Simulation summary

* Y,H-codoped polar orthorhombic Hf₀.₅Zr₀.₅O₂ (Pca2₁) with Y on 6.25% of cation sites and H on 3.12% of anion sites, stress-free, one quasi-random Hf15Zr15Y2O62H2 cell, uniform polarization reversal with oxygen crossing the cation planes, through Pbcm: HSE06 on r2SCAN+rVV10 geometries (remark: not checked against measurements) switching barrier 172.2 meV per formula unit